| crystal | space group | system | functional | mean nearest-neighbour (NN) spacing [Å] | vertical distance between the film's topmost and bottommost nuclei [Å] | shortest interatomic contact [Å] |
|---|---|---|---|---|---|---|
| CdSb | Pbca | (001) surface, 8.7 Å film | PBE | 2.833 | 6.488 | 2.804 |
| yttrium iridium cobalt silicide YIrCoSi₂ | I4̄m2, No. 119 | (100) face, 7.9 Å slab | PBE | 2.446 | 6.253 | 2.279 |